Calculated properties

Q: What does LAK on r2SCAN geometries give for a Ga atom (bonded to 4 O; 2.57 Å from the defect) at interstitial H (charge -1; as a hydroxyl; nearest metals Ga at 2.3 Å, Ga at 2.6 Å, Ga at 2.7 Å, Zn at 3.0 Å and Ga at 3.2 Å) in amorphous oxide of Ga and Zn in the atomic ratio 5:1 (remark: such values missed their lab check; a learned potential made the glass; metals trap two of the electrons; includes a lasting rearrangement of the glass)?
A: The gallium-71 quadrupolar coupling C_Q is 24.2 MHz.

Task: estimate the LAK on r2SCAN geometries result for a Ga atom (bonded to 4 O; to 5 O without the defect; 2.37 Å from the defect) at an O vacancy holding one H (charge +1; as H on metal; the missing O was bonded to 1 In and 3 Ga; nearest metals Ga at 1.9 Å, Ga at 1.9 Å, Ga at 2.4 Å, In at 2.7 Å and Ga at 3.2 Å) in amorphous oxide of In and Ga in the atomic ratio 1:2 (remark: such values missed their lab check; a learned potential made the glass).
Answer: gallium-71 quadrupolar coupling C_Q 28.5 MHz

Q: What does HSE06 on r2SCAN geometries give for a Ga atom (bonded to 5 O; 3.24 Å from the defect) at interstitial H (charge +1; as a hydroxyl; nearest metals Ga at 2.4 Å, Ga at 2.5 Å, Ga at 2.5 Å, Ga at 2.6 Å and Ga at 3.0 Å) in amorphous Ga2O3 (remark: such values missed their lab check; a learned potential made the glass)?
A: The gallium-71 quadrupolar coupling C_Q is 16.1 MHz.

Task: estimate the DFT-r2SCAN result for a Ga atom (with a share of the trapped electrons; neighbours O at 1.87, 1.91 and 1.93 Å; nearest metal In at 2.93 Å; 1.49 Å from the defect) at an O vacancy (charge 0; the missing O was bonded to 1 In and 2 Ga; nearest metals Ga at 1.5 Å, In at 2.1 Å, Ga at 2.1 Å, In at 3.0 Å and In at 3.5 Å) in amorphous oxide of In and Ga in the atomic ratio 2:1 (remark: such values missed their lab check; a learned potential made the glass).
Answer: gallium-71 quadrupolar coupling C_Q 19.4 MHz and electric field gradient asymmetry parameter 0.64

Task: estimate the r2SCAN with semicore states result for a Ga atom (bonded to 5 O at 1.82 to 2.08 Å) in amorphous In-Ga-Zn-O (In:Ga:Zn = 2:3:1) (undefected host, quenched structure no. 5) (remark: such values missed their lab check; a learned potential made the glass).
Answer: gallium-71 quadrupolar coupling C_Q 20.0 MHz

Task: estimate the LAK on r2SCAN geometries result for a Ga atom (bonded to 4 O; 3.85 Å from the defect) at an O vacancy (charge +2; the missing O was bonded to 1 In and 1 Ga; nearest metals In at 2.3 Å, Zn at 2.9 Å, Ga at 3.1 Å, In at 3.2 Å and In at 3.3 Å) in a-InGaZnO<sub>4</sub> cooled at a rate of 3 × 10¹² K/s (remark: such values missed their lab check; a learned potential made the glass; includes a lasting rearrangement of the glass).
Answer: gallium-71 quadrupolar coupling C_Q -20.7 MHz

Q: What does LAK on r2SCAN geometries give for a Ga atom (bonded to 4 O; 3.66 Å from the defect) at an O vacancy (charge 0; the missing O was bonded to 1 In, 1 Ga and 1 Zn; nearest metals In at 1.3 Å, Ga at 1.7 Å, Zn at 3.2 Å, In at 3.4 Å and Zn at 3.5 Å) in amorphous In-Ga-Zn oxide (In:Ga:Zn = 1:2:1) (remark: such values missed their lab check; a learned potential made the glass; includes a lasting rearrangement of the glass)?
A: The gallium-71 quadrupolar coupling C_Q is 14.3 MHz.

Q: What does LAK on r2SCAN geometries give for a Ga atom (bonded to 5 O; 2.33 Å from the defect) at interstitial H (charge -1; as a hydroxyl; nearest metals Zn at 2.3 Å, Ga at 2.3 Å, In at 2.5 Å, Ga at 2.8 Å and Ga at 3.0 Å) in amorphous In-Ga-Zn oxide (In:Ga:Zn = 1:4:1) (remark: such values missed their lab check; a learned potential made the glass; metals trap two of the electrons, and in HSE06 such forms are almost never as stable as charge +1)?
A: The gallium-71 quadrupolar coupling C_Q is 23.0 MHz.

Q: What does LAK on r2SCAN geometries give for a Ga atom (bonded to 5 O; to 4 O without the defect; 3.71 Å from the defect) at an O vacancy with one H 2.1 Å away (charge +1; as H on metal; the missing O was bonded to 3 Ga; the metals nearest to the vacant site are Ga at 1.9 Å, Ga at 2.2 Å, Ga at 2.4 Å, Zn at 2.6 Å and Zn at 2.7 Å) in amorphous oxide of Ga and Zn in the atomic ratio 1:2 (remark: such values missed their lab check; a learned potential made the glass)?
A: The gallium-71 quadrupolar coupling C_Q is -22.0 MHz.

Task: estimate the DFT-r2SCAN result for a Ga atom (bonded to 4 O; 3.43 Å from the defect) at an O vacancy (charge 0; the missing O was bonded to 3 In and 1 Ga; nearest metals In at 1.7 Å, In at 2.0 Å, In at 2.4 Å, Ga at 2.4 Å and Ga at 3.4 Å) in amorphous In-Ga oxide (In:Ga = 1:1) (remark: such values missed their lab check; a learned potential made the glass).
Answer: gallium-71 quadrupolar coupling C_Q 17.3 MHz and electric field gradient asymmetry parameter 0.26

Task: estimate the DFT-r2SCAN result for a Ga atom (bonded to 4 O; 3.32 Å from the defect) at interstitial H (charge -1; as a hydroxyl; nearest metals Ga at 2.4 Å, Ga at 2.5 Å, Ga at 2.5 Å, Ga at 2.7 Å and Ga at 2.8 Å) in amorphous oxide of In and Ga in the atomic ratio 1:5 (remark: such values missed their lab check; a learned potential made the glass; metals trap two of the electrons, and in HSE06 such forms are almost never as stable as charge +1; the sign means little, as η is near 1).
Answer: gallium-71 quadrupolar coupling C_Q 13.5 MHz and electric field gradient asymmetry parameter 0.92

Q: What does DFT-r2SCAN give for a Ga atom (neighbours O at 1.91, 1.92, 2.11 and 2.17 Å; H at 1.54 Å; nearest metal Ga at 2.83 Å; 1.54 Å from the defect) at an O vacancy with one H 2.6 Å away (charge -1; as H on metal; the missing O was bonded to 3 Ga; the metals nearest to the vacant site are Ga at 1.4 Å, Ga at 1.6 Å, Ga at 2.2 Å, Ga at 3.4 Å and Zn at 3.4 Å) in amorphous oxide of Ga and Zn in the atomic ratio 2:1 (remark: such values missed their lab check; a learned potential made the glass; metals trap two of the electrons; the sign means little, as η is near 1)?
A: The gallium-71 quadrupolar coupling C_Q is 39.8 MHz and the electric field gradient asymmetry parameter is 0.98.